DFT results

compound, system, theory, remark, result
gas-phase dissociative ionization e⁻ + BMe2(StBu) → BMe2 + StBu⁺ (rearranged) + 2 e⁻, -, PBE0-D3(BJ)//ωB97X-D3(BJ), not checked against measurements, 0 K thermochemical threshold energy 10.71 eV
4H-SiC(0001) with each outermost Si capped by one OH, "Mo atom (in ClMoO2; bonded to 2 O and Cl, and to 3 O of the surface) of the adsorbed product of the step O-H* + MoO2Cl2 → O-MoO2Cl* + HCl, coverage 1.02 × 10¹⁴ cm⁻²", r2SCAN on r2SCAN+rVV10 geometries, an idealized termination; the product may have lower forms, Bader effective charge of molybdenum in the ground state 2.62 e
α-cristobalite SiO₂(101) surface with 4.9 single silanol groups per nm², "surface O atom (bonded to H and Si, and to Hf of the adsorbate; level with the adsorbate-free surface's top heavy atom) beside the adsorbed product of the step O-Hf(C5H5)(NMe2)2* + H2O → O-Hf(NMe2)2(OH)* + CpH (earlier: HfCp(NMe2)3 binds at O-H and loses NMe2 as HNMe2), coverage 0.61 × 10¹⁴ cm⁻²", HSE06 ΔSCF on r2SCAN+rVV10 geometries, "its lab check passed, but had no case like this; the product may have lower forms", O 1s XPS peak position on a binding-energy scale zeroed at the adsorbate-free surface's vacuum level and calibrated with one measured line 539.35 eV; XPS chemical shift of O 1s from the substrate component 1.40 eV
one Au atom on free-standing graphene with a single C vacancy under 4% biaxial tensile strain, -, RPBE on r2SCAN+rVV10 geometries, not checked against measurements; leaving the opening costs more, "permeation barrier across the sheet, referenced to the landing site 1.53 eV"
"dangling bond on a silicon atom with two Si and one O nearest neighbors, in the vicinity of the interface of the Si(001)/SiO₂/HfO₂ stack", "0.6 Å into the Si from interface 1, the upper (001) face of Si against SiO2, total charge 0, reaction: Si• + H2O → Si-OH + H", LC-ωPBE, "one path at one site in one model; the molecule starts bonded to another atom; the released atom ends up bonded, not free; an end point may not be fully relaxed; not checked against measurements", forward energy barrier 2.34 eV
reaction Rh(CO)₃(NO)(g) + e⁻ → Rh(CO)₂(NO)⁺(g) + CO(g) + 2e⁻, -, ωB97M-V//ωB97X-D3(BJ), not checked against measurements; far from the other functionals; the double hybrid and the other functionals disagree, 0 K thermochemical threshold energy 8.71 eV
pair of neutral Cl and Bi atoms in vacuum, "zero of energy at infinitely separated atoms, lowest electronic state obtained", scalar-relativistic CCSD(T), "not checked against measurements; lacks spin-orbit coupling, which matters here", interatomic potential energy U(r) at r = 1 Å 178.0 eV; interatomic potential energy U(r) at r = 1.1 Å 119.5 eV; interatomic potential energy U(r) at r = 1.2 Å 80.85 eV; interatomic potential energy U(r) at r = 1.3 Å 54.39 eV; interatomic potential energy U(r) at r = 1.4 Å 35.99 eV; interatomic potential energy U(r) at r = 1.5 Å 23.16 eV
an isolated pair of neutral Sr and Mo atoms, "lowest electronic state found, head-on collision, by centre-of-mass energy", scalar-relativistic LDA, not checked against measurements, r_min(E = 1000 eV) 0.650 Å; r_min(E = 3000 eV) 0.465 Å
clean (110) facet of Mo, "reaction MoO2Br2 → MoO2Br* + Br* at a full inhibitor layer of (dimethylamino)trimethylsilane (bound by SiMe3(NMe2) → SiC5H14N* + ½ H2; 2.0 per nm²), supercell area of 1.54 nm²", r2SCAN+rVV10, "other bonds change too; the inhibitors move aside, over an unknown barrier", transition-state Bader charge of the reacting Br atom -0.58 e
polar o-ZrO₂ with 3.12% of the cations replaced by Ba and 1.56% of the O sites left vacant as compensation, "coherent with the (001) plane of the polar phase at -3% biaxial strain, in its own most stable orientation, one SQS supercell (Zr₃₁BaO₆₃)", HSE06 on r2SCAN+rVV10 geometries, not checked against measurements, energy referenced to the polar Pca21 film -55.5 meV per formula unit
reaction RuOF₃(g) + e⁻ → RuOF₂⁺(g) + F⁻(g) + e⁻, -, r2SCAN-D4//ωB97X-D3(BJ), not checked against measurements; a ground state's spin is unsure, 0 K thermochemical threshold energy 10.37 eV
"bare silicon (001) wafer surface, 2×1 reconstructed", "reaction AsH3(g) → AsH2* + H* (dissociative adsorption) at neighbouring atoms of two dimers in one row (bare Ge and bare Ge), surface supercell of 2.36 nm²", transition-state theory on HSE06-D3(BJ)//r2SCAN+rVV10, "r2SCAN+rVV10 missed its lab check on barriers; a state with two lone dangling bonds may have a lower, spin-polarized form", "base-10 logarithm of the per-site rate (s⁻¹, per free site) of barrier crossing from the gas at 1 Torr and 1000 °C 4.4; log10 of the surface reaction rate constant in s⁻¹, starting from the adsorbed state, at 400 °C 8.9; log10 of the surface reaction rate constant in s⁻¹, starting from the adsorbed state, at 600 °C 9.7; log10 of the surface reaction rate constant in s⁻¹, starting from the adsorbed state, at 800 °C 10.2; log10 of the surface reaction rate constant in s⁻¹, starting from the adsorbed state, at 1000 °C 10.5"